B2 CoGa in #221 | r²SCAN | density of states N(E) averaged over approximately EF ± 0.2 eV 0.533 states/eV per atom | mean carrier speed at the Fermi energy 2.782 10⁵ m/s
Ti2PbCN2 in #156, at the lattice parameters of Ti2NiCN2 | PBE (remark: doubtful) | density of states N(E) averaged over approximately EF ± 0.2 eV 0.094 states/eV per atom
WVS2Se2 in #187, at the lattice parameters of WMoS2Se2 | LDA (remark: doubtful: the smearing may have much effect on the result) | density of states N(E) averaged over approximately EF ± 0.2 eV 0.523 states/eV per atom | maximum atom-resolved spin moment 0.000 Bohr magnetons
CaCeFe2O6 in #155, P = 2 GPa | PBEsol+U | density of states N(E) averaged over approximately EF ± 0.2 eV 0.236 states/eV per atom | spin polarisation near the Fermi level 100 % | maximum atom-resolved spin moment 4.231 Bohr magnetons
AuInS2 in #156 | PBE | density of states N(E) averaged over approximately EF ± 0.2 eV 0.194 states/eV per atom | mean carrier speed at the Fermi energy 3.822 10⁵ m/s
TiSi in Fm-3m | PBE | density of states N(E) averaged over approximately EF ± 0.2 eV 0.302 states/eV per atom | mean carrier speed at the Fermi energy 3.425 10⁵ m/s
Ta3W2Ru5 in P4/mmm | PBE | density of states N(E) averaged over approximately EF ± 0.2 eV 1.013 states/eV per atom
Mn3NiN in P4/mmm | r²SCAN | density of states N(E) averaged over approximately EF ± 0.2 eV 0.759 states/eV per atom | spin polarisation near the Fermi level -6.11 % | maximum atom-resolved spin moment 3.786 Bohr magnetons